Simulation summary

zinc-blende indium(III) phosphide, oxygen-phosphorus pair (OP–PIn), charge +3, C3v symmetry, atom: the defect's P, with 1 O and 3 P as neighbours / r2SCAN meta-GGA / largest eigenvalue of the on-site force-constant matrix (all other atoms held fixed) 51.3 eV/Å² / on-site force constant along the intermediate principal axis (all other atoms fixed) 13.7 eV/Å² / on-site IFC (softest axis, other atoms fixed) 13.7 eV/Å²
hexagonal lanthanum(III) oxide, aluminum-hafnium pair (AlLa–HfLa), charge -1, C1 symmetry, atom: the defect's Al, with 4 O, 1 Hf and 1 La as neighbours / r2SCAN meta-GGA / largest eigenvalue of the on-site force-constant matrix (all other atoms held fixed) 29.1 eV/Å² / on-site force constant along the intermediate principal axis (all other atoms fixed) 26.1 eV/Å² / on-site IFC (softest axis, other atoms fixed) 18.6 eV/Å²
orthorhombic hafnium dioxide in Pca21, carbon-vacancy pair (CO–VO), charge +2, at a 3-fold site of O, C1 symmetry, atom: the defect's C, with 1 O and 4 Hf as neighbours / r2SCAN meta-GGA / largest eigenvalue of the on-site force-constant matrix (all other atoms held fixed) 27.5 eV/Å² / on-site force constant along the intermediate principal axis (all other atoms fixed) 15.6 eV/Å² / on-site IFC (softest axis, other atoms fixed) 5.52 eV/Å²
hafnon (hafnium orthosilicate), boron-phosphorus pair (BSi–PSi), charge 0, Cs symmetry, atom: the defect's B, with 4 O as neighbours / r2SCAN meta-GGA / largest eigenvalue of the on-site force-constant matrix (all other atoms held fixed) 25.5 eV/Å² / on-site force constant along the intermediate principal axis (all other atoms fixed) 20.7 eV/Å² / on-site IFC (softest axis, other atoms fixed) 20.6 eV/Å²
4H-carborundum in P63mc, boron replacing carbon (BC), 4H polytype, charge +1, C3v symmetry, atom: the defect's B, with 4 Si as neighbours / r2SCAN meta-GGA (remark: may depend on the cell's size and k-points) / largest eigenvalue of the on-site force-constant matrix (all other atoms held fixed) 23.3 eV/Å² / on-site force constant along the intermediate principal axis (all other atoms fixed) 15.3 eV/Å² / on-site IFC (softest axis, other atoms fixed) 13.8 eV/Å²
zinc-blende GaAs in F-43m, N on As's site next to Si on Ga's site, charge -1, Cs symmetry, atom: the defect's N, with 1 Si and 2 Ga as neighbours / r2SCAN meta-GGA / largest eigenvalue of the on-site force-constant matrix (all other atoms held fixed) 27.1 eV/Å² / on-site force constant along the intermediate principal axis (all other atoms fixed) 14.3 eV/Å² / on-site IFC (softest axis, other atoms fixed) 2.84 eV/Å²
2H-molybdenum(IV) sulfide, carbon-rhenium pair (CS–ReMo), 2H polytype, at the measured lattice, charge 0, Cs symmetry, atom: the defect's C, with 1 Re and 2 Mo as neighbours / r2SCAN meta-GGA / largest eigenvalue of the on-site force-constant matrix (all other atoms held fixed) 15.2 eV/Å² / on-site force constant along the intermediate principal axis (all other atoms fixed) 15.0 eV/Å² / on-site IFC (softest axis, other atoms fixed) 14.0 eV/Å²